Calculated properties

rhombohedral HgMgSe2 (space group R3m, #160)
functional: PBEsol
volume: 27.5 Å³/atom

hexagonal Zn2MgO3 (space group P63mc, #186)
functional: PBE
lattice constant a: 3.295 Å
lattice constant c: 15.73 Å
density: 4.560 g/cm³
mean distance to the nearest neighbour: 1.998 Å
shortest distance from Mg to its first shell of neighbours: 1.985 Å
longest distance from Mg to its first shell of neighbours: 2.001 Å